[HSE06 on r²SCAN geometries] amorphous InGaZnO4 (cooled at 270 K/ps), O atom (bonded to 2 In, 1 Ga and 1 Zn; 2.79 Å from the defect) at an O vacancy (charge 0; the missing O was bonded to 1 In, 1 Ga and 1 Zn; nearest metals Ga at 1.6 Å, In at 2.4 Å, Zn at 2.5 Å, Zn at 2.8 Å and In at 3.0 Å) (remark: such values missed their lab check; a learned potential made the glass; it may ionize in a larger cell): ¹⁷O quadrupolar coupling constant C_Q = 1.99 MHz